Task: estimate the DFT-r2SCAN result for MgCdSeTe(11-20) (R3m, No. 160) (11.0 Å thick film).
Answer: E_surf 0.34 J m⁻²

Q: What does r2SCAN+rVV10 give for V4CP2N (P-3m1, No. 164)?
A: The density of states within about 0.4 eV of the Fermi energy is 0.593 states/eV per atom.

Task: estimate the vdW-DF-cx result for the (11-20) surface of Sn2AsTe (R3m) (8.2 Å film) (remark: doubtful: it includes the strain energy of another functional's geometry).
Answer: E_surf 0.58 J m⁻²

Task: estimate the DFT-r2SCAN result for a film with its surfaces parallel to the (001) planes of MgScPt (slab thickness of about 8 Å, indexed in the ordered cell, Sc atoms nearest the surface replaced with Ti).
Answer: density of states within about 0.2 eV of the Fermi energy 0.840 states/eV per atom